DFT results

Formula; Space group; System; Method; Remark; Result; expt.
cubic lead titanium oxide; Pm-3m; on the lattice of PbZrO3; DFT (PBE); -; "Hill-averaged shear modulus GH 51.25 GPa; VRH Young's modulus 126.7 GPa; elastic stiffness constant C11 119.2 GPa; elastic stiffness constant C12 60.53 GPa; elastic stiffness constant C44 74.40 GPa"; "unstrained PbTiO3 (P4mm): Young's modulus = 81 GPa (298 K); unstrained PbTiO3 (cubic paraelectric, Pm-3m): C11 = 234 GPa (783 K), C44 = 62 GPa (783 K)"
rhombohedral C1 Ge1 Nb2; R-3m; -; DFT (r2SCAN); -; formation energy from the elements -0.50 eV/atom; -
cubic Mg4 O8 Pb1 Si1; F-43m; -; PBEsol+U; -; calculated band gap Eg 1.72 eV; -
monoclinic Al2 In1 N4 Y1; P2/m; -; DFT (r2SCAN); -; mean atomic volume 10.9 A^3/atom; -
rhombohedral Al3 Lu1 O6; R3; -; DFT (r2SCAN); -; formation energy from the elements -3.42 eV/atom; -
orthorhombic Hf3 O8 Zr1; C222; -; DFT (PBEsol); -; mean atomic volume 13.9 A^3/atom; -
tetragonal Cl3 P1 Sc2; P4/mmm; +3% uniaxial strain along [110]; DFT (PBEsol); -; mean atomic volume 22.2 A^3/atom; -
Ta2Ti2Si3Ge; Pm; -; DFT (PBE); doubtful: it includes the strain energy of another functional's geometry; formation energy from the elements -0.35 eV/atom; -